DFT results

| formula | symmetry | case | theory | result |
|---|---|---|---|---|
| Zr$_2$NbSb | I$\bar{4}$2m | - | DFT (r2SCAN) | computed bandgap 0.00 eV |
| L10 PtZn | P4/mmm | - | DFT (PBEsol) | 300 K resistivity of 8-nm-wide square nanowires calculated with spin-orbit interaction 13.3 micro-ohm cm |
| Na$_2$BeFeF$_6$ | Immm | - | r2SCAN+U | formation energy from the elements -2.90 eV/atom |
| SrLaSi3 | Cmcm | - | DFT (r2SCAN) | magnetic moment 0.05 μ_B/atom |
| chalcopyrite CaGeN$_2$ | - | - | DFT (PBEsol) | maximum longitudinal piezoelectric constant e$_{33}$ 1.76 C/m²; hydrostatic piezoelectric coefficient d$_h$ 0.0 pC/N; max. k_t² 10.1 %; max. thickness-shear k² 44.2 %; maximum e$_{31}$,f 4.45 C/m²; maximum energy harvesting figure of merit e$_{31}$,f²/ε 100.1 GPa |
| Na$_2$Mg(CO$_3$)$_2$ | R$\bar{3}$ | - | hybrid DFT (HSE06) | computed direct band gap 6.69 eV |
| CaPb$_2$Cl$_6$ | P$\bar{6}$2m | - | vdW-DF-cx | cell volume per atom 23.6 A^3/atom |
| YGaO3 | P63/mmc | - | a calculation of effective masses (r2SCAN on HSE06's structure, without spin-orbit coupling) | hole effective mass in the lightest direction 1.20 mₑ; maximum eigenvalue of the hole effective-mass tensor 1.55 mₑ; energy separation between the highest and second-highest valence bands at the VBM k-point 0.64 eV; minimum energy separation to the next conduction band for states near the CBM 1.00 eV; minimum splitting between the top two valence bands near the VBM 0.33 eV |
| PbSiP | P$\bar{3}$m1 | - | optB86b-vdW | density 6.12 g/cm3; signed distance to the hull of all other phases (positive above) 27 meV/atom; DOS at the Fermi level 0.24 per eV per atom |
| NiBi$_6$Br | Cm | - | r2SCAN+rVV10 | plasma frequency ratio (largest/intermediate) 3.4 |
| Ti$_3$Ni$_{16}$Ru$_4$P$_6$ | C2 | - | DFT (r2SCAN) | density 8.09 g/cm3; signed distance to the hull of all other phases (positive above) 7 meV/atom; atomization energy per atom 5.17 eV/atom; DOS at the Fermi level 0.55 per eV per atom |
| SrMg$_2$Pd$_2$ | I4/mmm | - | phonons alone in r2SCAN, at 300 K | electron mean free path λ at room temperature (r2SCAN) 24.7 nm |
| Tl$_2$Se$_3$Cl$_2$ | P2 | - | r2SCAN+rVV10 | cell volume per atom 28.2 A^3/atom |
| ThIr2Zn3 | P6/mmm | - | DFT (r2SCAN) | magnetic moment 0.00 μ_B/atom |
| FePSe | P2$_1$/c | temperature: 300 | Boltzmann equation in PET-MAD, on a structure that the potential relaxed and DFT didn't | orientationally averaged κ$_{ph}$ at room temperature from the BTE with MLIP force constants 29.23 W/m·K; lattice thermal conductivity along the most conductive direction at room temperature from the Boltzmann transport equation with a machine-learned potential 32.11 W/m·K; lattice thermal conductivity along the least conductive direction at room temperature (BTE, machine-learned potential) 24.57 W/m·K; MLIP-based Boltzmann-transport lattice thermal conductivity anisotropy (highest/lowest direction) at room temperature 1.31; MLIP-BTE average κ$_{lat}$ at room temperature with no isotope scattering 31.93 W/m·K; mean relative phonon linewidth at room temperature (BTE, machine-learning potential) 0.2 % |
| SrBeO2 | R-3c | - | PBE0 | computed bandgap 6.27 eV |